Computed values

With r2SCAN+rVV10, we obtain for the etch step *AlF2 + *O + HF(g) + H2O(g) → *AlF2-F + *O-H + H2O(g), where F is shared with Al (HF splitting its H-F bond over AlF2 and O, with H2O as the proton's relay) on amorphous Al2O3 with 7.2 F per nm² (at a site with one Al that starts bonded to F at 1.65, F at 1.72, O at 1.79 and O at 1.82 Å, 1.11 nm² cell) (remark: one patch of a glass that a learned potential made; one site of one small amorphous model; other bonds change too; the surface is metastable, as it has a lower form) a vibrational zero-point energy of the separated products relative to that of the separated reactants of 0.11 eV.